Calculated properties

* Cs4Co3F10 (space group P-1), at 300 K: r²SCAN+U lattice thermal conductivity 0.75 W/(m K), isotopically pure lattice thermal conductivity 0.75 W/(m K), lattice thermal conductivity in 100 nm grains 0.68 W/(m K), lattice thermal diffusivity 0.37 mm²/s, isochoric heat capacity 2.05 MJ/(m³ K), heat capacity weighted anharmonic linewidth percent of frequency 7.0
* rhombohedral Co2FeGeO6 (space group R3), at a temperature of 600 K: r²SCAN+U lattice thermal conductivity 7.0 W/(m K), isotopically pure lattice thermal conductivity 7.0 W/(m K), lattice thermal conductivity in 100 nm grains 5.0 W/(m K), lattice thermal diffusivity 1.8 mm²/s, isochoric heat capacity 3.95 MJ/(m³ K), heat capacity weighted anharmonic linewidth percent of frequency 2.6
* tetragonal CaScS2F (space group P4/nmm), at a temperature of 600 K: r²SCAN lattice thermal conductivity (a) 4.0 W/(m K), lattice thermal conductivity (b) 4.0 W/(m K), lattice thermal conductivity (c) 1.9 W/(m K)
* rhombohedral Al6C3N2 (space group R-3m), at a temperature of 300 K: r²SCAN lattice thermal conductivity (a) 45 W/(m K), lattice thermal conductivity (b) 45 W/(m K), lattice thermal conductivity (c) 27 W/(m K)
* monoclinic SrPd(PO4)2 (space group C2/c), at a temperature of 600 K: r²SCAN lattice thermal conductivity (a) 1.4 W/(m K), lattice thermal conductivity (b) 2.5 W/(m K), lattice thermal conductivity (c) 1.7 W/(m K)
* orthorhombic Nd4O4Se3 (space group Amm2), at a temperature of 600 K: r²SCAN lattice thermal conductivity (a) 2.9 W/(m K), lattice thermal conductivity (b) 3.5 W/(m K), lattice thermal conductivity (c) 1.4 W/(m K)
* orthorhombic Cs2AgNbS4 (cesium silver niobium sulfide) (space group Fddd), at a temperature of 300 K: r²SCAN+rVV10 lattice thermal conductivity 0.50 W/(m K), isotopically pure lattice thermal conductivity 0.50 W/(m K), lattice thermal conductivity in 100 nm grains 0.44 W/(m K), lattice thermal diffusivity 0.41 mm²/s, isochoric heat capacity 1.21 MJ/(m³ K), heat capacity weighted anharmonic linewidth percent of frequency 5.9
* trigonal BiCoTeO6 (space group P-31c), at a temperature of 300 K: r²SCAN+U lattice thermal conductivity 8.1 W/(m K), isotopically pure lattice thermal conductivity 8.2 W/(m K), lattice thermal conductivity in 100 nm grains 5.8 W/(m K), lattice thermal diffusivity 3.3 mm²/s, isochoric heat capacity 2.46 MJ/(m³ K), heat capacity weighted anharmonic linewidth percent of frequency 0.86
* FePt2O6 (space group P-31m), at 300 K: r²SCAN (remark: metallic, and in good metals electrons carry most of the heat; the lattice part leaves out scattering by electrons, so may be too high) lattice thermal conductivity (a) 11 W/(m K), lattice thermal conductivity (b) 11 W/(m K), lattice thermal conductivity (c) 6.3 W/(m K)
* TiW7 (space group Im-3m), at 600 K: r²SCAN (remark: metallic, and in good metals electrons carry most of the heat; by r2SCAN, their part is 130 W/(m K) at 300 K; the lattice part leaves out scattering by electrons, so may be too high) lattice thermal conductivity 34 W/(m K), isotopically pure lattice thermal conductivity 36 W/(m K), lattice thermal conductivity in 100 nm grains 20 W/(m K), lattice thermal diffusivity 13 mm²/s, isochoric heat capacity 2.58 MJ/(m³ K), heat capacity weighted anharmonic linewidth percent of frequency 0.25
* SrAl2Si2O8 (space group P-3c1), at 600 K: r²SCAN lattice thermal conductivity 3.5 W/(m K), isotopically pure lattice thermal conductivity 3.5 W/(m K), lattice thermal conductivity in 100 nm grains 3.0 W/(m K), lattice thermal diffusivity 1.3 mm²/s, isochoric heat capacity 2.62 MJ/(m³ K), heat capacity weighted anharmonic linewidth percent of frequency 2.7
* hexagonal Nd3UO6Cl3 (space group P63/m), at a temperature of 600 K: r²SCAN lattice thermal conductivity (a) 0.77 W/(m K), lattice thermal conductivity (b) 0.77 W/(m K), lattice thermal conductivity (c) 1.6 W/(m K)
* Hf2ZrPd4Sb4 (space group I-42m), at 300 K: r²SCAN lattice thermal conductivity 7.2 W/(m K), isotopically pure lattice thermal conductivity 7.2 W/(m K), lattice thermal conductivity in 100 nm grains 3.7 W/(m K), lattice thermal diffusivity 4.1 mm²/s, isochoric heat capacity 1.75 MJ/(m³ K), heat capacity weighted anharmonic linewidth percent of frequency 0.59
* monoclinic SrLaZnRuO6 (space group Pc), at a temperature of 300 K: r²SCAN lattice thermal conductivity (a) 3.2 W/(m K), lattice thermal conductivity (b) 2.6 W/(m K), lattice thermal conductivity (c) 3.4 W/(m K)
* LiFeGe2O6 (space group C2/c), at 600 K: r²SCAN+U lattice thermal conductivity 3.0 W/(m K), isotopically pure lattice thermal conductivity 3.0 W/(m K), lattice thermal conductivity in 100 nm grains 2.5 W/(m K), lattice thermal diffusivity 0.86 mm²/s, isochoric heat capacity 3.46 MJ/(m³ K), heat capacity weighted anharmonic linewidth percent of frequency 6.7
* orthorhombic Ba2SrO3 (barium strontium oxide) (space group Immm), at a temperature of 300 K: r²SCAN lattice thermal conductivity (a) 3.0 W/(m K), lattice thermal conductivity (b) 2.7 W/(m K), lattice thermal conductivity (c) 2.5 W/(m K)